Calculated properties

When C10H10Cl4N2Pt (space group C2/m) (at 3 GPa) is calculated with HISS, the calculated E_g (direct) is 2.666 eV.